formula & symmetry & case & theory & remark & result \\
\hline
Ag$_{4}$Au & I4/mmm & (101) slab, 8.5 Å thick layer & MACE-MPA-0 (machine-learned potential) & - & surface energy per unit area 0.83 J m-2 \\
Ti3SiO & Cmcm & (110) surface, 11.9 Å film & LDA & - & work function Φ 3.37 eV \\
Al$_{4}$AgPd$_{3}$Y$_{2}$ & C222 & Au replacing Pd (Au$_{Pd}$) (4-fold site), sublattice concentration 1/9 & r2SCAN & - & electronic DOS in a window of about ±0.4 eV centered on the Fermi energy 0.562 states/eV per atom \\
InGa3Al3N7 & R3m & neutral Ga vacancy (site 1 of 3), 42-atom cell, from the pure elements & HSE06 & doubtful: it includes the strain energy of another functional's geometry & E$_{f}$ 7.63 eV \\
Ba2NiGe & R3m & - & HSE06 & - & electronic DOS in a window of about ±0.2 eV centered on the Fermi energy 0.421 states/eV per atom; average electron speed at the Fermi level 3.961 10⁵ m/s \\
Ni$_{2}$FeMgC & P4/mmm & - & PBEsol & - & total magnetic moment per atom 0.02 μB/atom \\
InCu$_{2}$Mg & Fm-3m & (110) slab, 11.1 Å thick layer & MS-PBEl & doubtful: it includes the strain energy of another functional's geometry & surface energy per unit area 0.92 J m-2 \\
Ga$_{2}$PdRhLa & P4/nmm & (100) slab, 6.5 Å thick layer & HSE06 & doubtful: it includes the strain energy of another functional's geometry & surface energy per unit area 1.28 J m-2 \\